First-principles data

PBE predicts that SnSiC₂ (space group R3m) has a polycrystalline shear modulus in the Voigt-Reuss-Hill approximation of 114.0 GPa, a VRH-averaged elastic modulus E of 275.7 GPa, a stiffness matrix element C11 of 323.4 GPa, a stiffness matrix element C12 of 79.88 GPa, a stiffness matrix element C13 of 58.38 GPa and a stiffness matrix element C33 of 382.7 GPa.